Formula, Space group, Case, Theory, Remark, Surface energy [J/m²]
monoclinic Pt2NiCu3 intermetallic, C2/m, "(110) face, 10.1 Å thick film", r²SCAN+rVV10, -, 2.60
rhombohedral MgPb4S2Se3(11-20) slab, R3m, 8.3 Å thick film, vdW-DF2, doubtful: it includes the strain energy of another functional's geometry, 0.27
orthorhombic Sr2Pb intermetallic, Pnma, "(001) face, 5.0 Å thick film", r²SCAN+SOC, doubtful: it includes the strain energy of another functional's geometry, 0.44
tetragonal BaAu2InBi intermetallic, I-4m2, "(100) face, 4.7 Å thick film", r2SCAN, -, 0.55
tetragonal ordered TiTa0.5Nb0.5C2(110) slab, P4mm, 6.6 Å thick film, MACE-MPA-0 (machine-learned potential), -, 2.04
Cs4RuO4, I4/m, "(001) surface, 11.8 Å film", r2SCAN, not the ground state, 0.23
monoclinic SrPSe3(110) slab, P2_1/c, 9.2 Å thick film, r2SCAN, doubtful: it includes the strain energy of another functional's geometry, 0.55
MgPd2Cu, Fm-3m, "(110) surface, 4.3 Å film", HSE06, doubtful: it includes the strain energy of another functional's geometry, 1.31
trigonal CrTiHfN3 (chromium titanium hafnium nitride), P3m1, "(11-20) face, 6.1 Å thick film", HSE06, not the ground state; doubtful: it includes the strain energy of another functional's geometry, 2.67
monoclinic ordered Ga0.8Al0.2P0.8Sb0.2(010) slab, Cm, 7.9 Å thick film, HSE06, -, 0.74
tetragonal Y3Ru2In intermetallic, P4/mmm, "(110) face, 9.7 Å thick film", PET-OMat-S (machine-learned potential), -, 1.25
Ba3Rh, Cmcm, "(100) surface, 10.6 Å film", PBEsol, -, 0.55
orthorhombic Li2SrAsH(100) slab, Cmcm, 6.3 Å thick film, HSE06, -, 0.71
Hg3Zn2SeTe4, Imm2, "(010) surface, 4.4 Å film", PBEsol, -, 0.20
monoclinic Ti3GaAl2 intermetallic, C2/m, "(100) face, 12.6 Å thick film", r2SCAN, -, 2.27
tetragonal SrRuAgP (strontium ruthenium silver phosphide), P4/nmm, "(100) face, 4.0 Å thick film", mBEEF, doubtful: it includes the strain energy of another functional's geometry, 1.07